Calculated properties

AgBiS2 (silver bismuth sulfide) in R-3m, no. 166 was studied in r2SCAN meta-GGA, where its occupied S 3p band centre relative to the VBM equals -3.10 eV.
Gd2H2I3Cl in P3m1 was studied in r2SCAN+rVV10, where its occupied I 5p band centre relative to the VBM equals -1.67 eV, its 3p-projected electron count per Cl site in the occupied bands equals 5.4 and its occupied Cl 3p band centre relative to the VBM equals -3.33 eV.
Within r2SCAN+rVV10, K3Tl2AgI6 (potassium thallium silver iodide) in C2/m, no. 12 is found to have an occupied Ag 4d band centre relative to the VBM of -2.23 eV, a 5p-projected electron count per I site in the occupied bands of 5.5 and an occupied I 5p band centre relative to the VBM of -1.32 eV.
FeTh2S5 (iron thorium sulfide) in C2/c, no. 15 was studied in r2SCAN meta-GGA, where its occupied S 3p band centre relative to the VBM equals -3.06 eV.
Within r2SCAN+rVV10, RbCaInTe3 in Cmcm is found to have an occupied Te 5s band centre relative to the VBM of -10.23 eV, a 5p-projected electron count per Te site in the occupied bands of 4.8 and an occupied Te 5p band centre relative to the VBM of -1.60 eV.
La3AgGeS7 in P63, no. 173 was studied in r2SCAN meta-GGA, where its occupied Ge 4s band centre relative to the VBM equals -9.90 eV, its 4p-projected electron count per Ge site in the occupied bands equals 2.2, its 3p-projected electron count per S site in the occupied bands equals 4.7 and its occupied S 3p band centre relative to the VBM equals -2.08 eV.
Within r2SCAN+rVV10, Na3SrEu2BiSb2 in Amm2, no. 38 is found to have an occupied Bi 6p band centre relative to the VBM of -2.10 eV, a 5s-projected electron count per Sb site in the occupied bands of 1.6, an occupied Sb 5s band centre relative to the VBM of -9.02 eV, a 5p-projected electron count per Sb site in the occupied bands of 4.4 and an occupied Sb 5p band centre relative to the VBM of -2.13 eV.
Within r2SCAN+rVV10, Rb3LiCe2Se6 (rubidium lithium cerium selenide) in C2/m, no. 12 is found to have an occupied Se 4p band centre relative to the VBM of -0.99 eV.
K4TlBr5 (potassium thallium bromide) in I4/m, no. 87 was studied in r2SCAN+rVV10, where its occupied Br 4p band centre relative to the VBM equals -1.56 eV.
Within r2SCAN+rVV10, BiICl4 in C2/c, no. 15 is found to have an occupied Cl 3p band centre relative to the VBM of -2.30 eV.
Within r2SCAN+rVV10, RbCaLaCl6 (rubidium calcium lanthanum chloride) in P-31c, no. 163 is found to have an occupied Cl 3p band centre relative to the VBM of -0.75 eV.
CsCe2Br7 in Pnma was studied in r2SCAN+U, where its occupied Br 4p band centre relative to the VBM equals -2.29 eV.